Computed values

LDA run on Br₄ClITi₂ in Pm finished: density of states within about 0.4 eV of the Fermi energy = 1.008 states/eV per atom